Calculated properties

r²SCAN predicts that OsBaSi (P4/nmm) (remark: the magnetic order is undecided) has a largest atomic moment of 0.06 μB, a magnetisation of 0.01 T and a size of the spin polarisation at Fermi level of 19 %.